Calculated properties

triclinic ordered InSe0.5S0.5 (space group P-1, No. 2)
functional: r2SCAN+D3(BJ)
directionally averaged hole effective mass (harmonic mean): 0.338 m_0

tetragonal Ba3HfTi2O9 (space group P4/mmm, No. 123)
functional: SCAN
remark: doubtful
directionally averaged hole effective mass (harmonic mean): 1.186 m_0

trigonal Zn3SSeTe (space group P3m1, No. 156), -1.5% biaxial strain in the (0001) plane
functional: GLLB-SC
directionally averaged hole effective mass (harmonic mean): 0.265 m_0

trigonal ordered CuIn0.5Ga0.5O2 (space group P-3m1, No. 164)
functional: WC
remark: doubtful
directionally averaged hole effective mass (harmonic mean): 3.211 m_0

monoclinic InAl2As2Sb (space group Cm, No. 8)
functional: LAK
directionally averaged hole effective mass (harmonic mean): 0.198 m_0

trigonal Zn6SeSTe4 (space group P3, No. 143)
functional: DFT-PBE
directionally averaged hole effective mass (harmonic mean): 0.224 m_0

Y3Sc4GaN8 (space group Pm)
functional: DFT-PBE
directionally averaged hole effective mass (harmonic mean): 0.423 m_0

orthorhombic K2TaVO6 (space group Amm2, No. 38), -2.25% biaxial strain in the (001) plane, other dimensions held
functional: DFT-PBEsol
remark: doubtful
directionally averaged hole effective mass (harmonic mean): 1.585 m_0
strain energy per atom: 15.00 meV per atom

trigonal cesium bismuth bromide
functional: DFT-PBEsol
directionally averaged hole effective mass (harmonic mean): 1.229 m_0

rhombohedral cadmium metastannate (space group R32, No. 155)
functional: DFT-PBE
remark: doubtful
directionally averaged hole effective mass (harmonic mean): 1.729 m_0

CsRbI8 (space group Pc)
functional: DFT-PBE
remark: doubtful
directionally averaged hole effective mass (harmonic mean): 1.942 m_0

α-lead(II) oxide (space group P4/nmm, No. 129)
functional: optB88-vdW
directionally averaged hole effective mass (harmonic mean): 3.625 m_0
polycrystalline shear modulus in the Voigt-Reuss-Hill approximation: 10.47 GPa
E_Hill: 28.01 GPa
elastic stiffness constant C11: 61.20 GPa
elastic stiffness constant C12: 60.53 GPa